Calculated properties

* diamond-cubic germanium [Fd-3m, No. 227], (Ga(Ge)–S(Ge)) defect complex, at the measured lattice, charge 0, spin 1/2, about C3v symmetry, nucleus: Ge with 3 Ge at 2.45 to 2.46 Å and 1 S at 2.48 Å, with the most spin, mean of 3 alike: r2SCAN on HSE06 geometries (remark: the cell is far too small for this state; sensitive to the k-mesh; the isotropic part lacks core polarization) a_iso(⁷³Ge) -52.2 MHz, ⁷³Ge anisotropic hf coupling A_aniso (A∥ = A_iso + 2A_aniso) -4.98 MHz